{"compound": "Ba3Ca2N6Si2", "space_group": "C2/c", "method": "DFT-r2SCAN", "E_f [eV per atom]": -1.23}
{"compound": "Mg2Pt", "space_group": "I4/mcm", "method": "DFT-r2SCAN", "zero-point volume expansion [% of volume]": 0.52, "equilibrium volume at 300 K [A^3/atom]": 18.98, "density at 300 K [g/cm³]": 7.11, "B_static [GPa]": 76, "volumetric elastic modulus at 0 K [GPa]": 74, "volumetric elastic modulus at 300 K [GPa]": 72}
{"compound": "Sr2SnO4", "space_group": "Pbam", "method": "DFT-r2SCAN", "low-frequency dielectric constant": 11.8}
{"compound": "MoAl3", "space_group": "C2/m", "system": "holes", "method": "HSE06+SOC", "Seebeck coefficient S at T = 900 K and doping concentration 1e+18 cm⁻³ [uV/K]": -107, "Seebeck coefficient S at T = 900 K and doping concentration 1e+19 cm⁻³ [uV/K]": -96, "Seebeck coefficient S at T = 900 K and doping concentration 1e+20 cm⁻³ [uV/K]": 31, "Seebeck coefficient S at T = 900 K and doping concentration 1e+21 cm⁻³ [uV/K]": 102}